Calculated properties

r2SCAN+rVV10 predicts that Ca₂MgTe₃ (Cmc2₁) has a static dielectric constant for point-charge screening of 13.9. r²SCAN predicts that CaLuScZrS₆ (C2) has a static dielectric constant for point-charge screening of 15.8. r²SCAN gives CaLu₂ZrSeS₅ (Cm) a static dielectric constant for point-charge screening of 15.3. r2SCAN+rVV10 gives RaPb₂TeSe₂ (Cmcm) a static dielectric constant for point-charge screening of 61.4. r²SCAN gives ThSiS₄ (I4₁/acd) a static dielectric constant for point-charge screening of 13.5. r2SCAN+rVV10 gives ordered CaMg₀.₅Cd₀.₅S₂ (P2/m) a static dielectric constant for point-charge screening of 14.1. r2SCAN+rVV10 predicts that ordered Mg₀.₅Hg₀.₅Ge₀.₅Si₀.₅As₀.₅P₁.₅ (P1) has a static dielectric constant for point-charge screening of 13.6. r2SCAN+rVV10 predicts that LiCa2YMg2S6 (C2/m) has a static dielectric constant for point-charge screening of 14.2. r²SCAN predicts that Sr₄Ti₃GeO₁₂ (P4/m) has a static dielectric constant for point-charge screening of 202.5. r2SCAN+rVV10 gives Ca₃Mg₂Se₅ (I4̄) a static dielectric constant for point-charge screening of 15.3. r²SCAN gives Al2SbP (I-42d) a static dielectric constant for point-charge screening of 10.9. r²SCAN predicts that Zr8ON10 (R-3m) has a static dielectric constant for point-charge screening of 69.5. r2SCAN+rVV10 predicts that ordered Hg₀.₆Cd₀.₄BeTe₂ (C2) has a static dielectric constant for point-charge screening of 12.5. r²SCAN gives Zn₈Ga₂O₁₁ (P3̄m1) a static dielectric constant for point-charge screening of 18.6. r²SCAN gives ordered Mg₀.₂₅Hg₀.₅Cd₀.₂₅Ge₀.₅Si₀.₅P₂ (P1) a static dielectric constant for point-charge screening of 13.6. r2SCAN+rVV10 predicts that LiBiS₂ (R3̄m) has a static dielectric constant for point-charge screening of 91.7. r²SCAN gives lanthanum oxytelluride (La₂O₂Te) (I4/mmm) a static dielectric constant for point-charge screening of 21.2. r2SCAN+rVV10 predicts that NaBiSe₂ (Fd3̄m) has a static dielectric constant for point-charge screening of 45.1.